Crystal  Symmetry  Case  lab value  Functional  Remark  Result
Ga3Al3As4Sb2  P3m1  point defect Pb(Al) (site 3 of 3), 1 out of 12  -  PBEsol  -  calculated gap between filled and empty levels 0.000 eV
Y3SeS2  P-3m1  neutral point defect V(Y) (next to 3 S and 3 Se), simulation box of 24 atoms  -  HISS  -  density of states within about 0.4 eV of the Fermi level 0.324 states/eV per atom
Ge7SSe2Te4  Cm  neutral point defect Se(Te) (site 3 of 4), 42-atom cell, μ_i = μ_i(pure element)  -  r2SCAN  -  defect formation energy -0.3 eV
Bi2TeO5  Aem2  vanadium on the Te site, 1 out of 4  -  r2SCAN+D3(BJ)  -  lattice constant a 11.17 Å; lattice constant b 16.65 Å; lattice constant c 5.474 Å; mean distance from the doped site to its 3 nearest neighbours 1.752 Å; change in volume per atom -2.907 %
Mg4Ag3  I4/mmm  (100) slab, 8.3 Å thick film  -  HISS  -  work function 3.7 eV
Ba3InO  Pm-3m  -  -  LDA  -  density of states within about 0.4 eV of the Fermi level 0.804 states/eV per atom
Y2ZrP3  I4/mmm  neutral P interstitial, 30-atom cell, from the pure elements  -  r2SCAN  -  defect formation energy 1.8 eV
SrSe3  P-421m  -  -  AM05  -  volume 26 Å³ per atom
keutschite (AgCu2AsS4)  -  neutral point defect S(As), simulation box of 40 atoms  -  PBEsol  doubtful: the moment doesn't fit the electron count, so bands are partly filled on this k-mesh  net spin moment of the cell 0.755 μB; largest spin moment on one atom 0.069 μB
Tl3In2I5  C2/m  (100) slab, 14.0 Å thick film  -  HISS  doubtful: the cells may differ in a second way, such as a distortion that only some of them made, so their differences needn't come from the stated change  electron affinity 3.1 eV
TlSbO4  Cmmm  (100) surface, 3.4 Å film  -  PBEsol  -  mean distance to the nearest neighbour 2.071 Å; distance between the film's outermost nuclei 2.683 Å; shortest distance between two atoms 2.039 Å
Sn3Pt2S10  C2/m  sheet, layer number N = 1  -  r2SCAN+D3(BJ)  -  calculated smallest direct gap 2.054 eV
alpha-magnesium nitride  -  point defect Sn(Mg), 1 out of 24  undoped Mg3N2 (anti-bixbyite, Ia-3): band gap = 2.8 eV  HSE06  -  calculated widest gap near the Fermi level 1.407 eV; calculated gap between filled and empty levels 0.774 eV
Fe2CoPtB2  Fmm2  (110) slab, 3.7 Å thick film  -  HISS  doubtful: the run may have ended in a false, metastable or unconverged electronic or spin state  work function 4.5 eV
inverse spinel nickel gallate  Imma  point defect P(O) (next to 3 Ga and 1 Ni), 1 out of 16  -  r2SCAN  not the ground state  net spin moment of the cell 7 μB; largest spin moment on one atom 1.684 μB
InGaSe3  P21/m  sheet, 4 layers  -  HSE06+D3(BJ)  -  calculated band gap 1.8 eV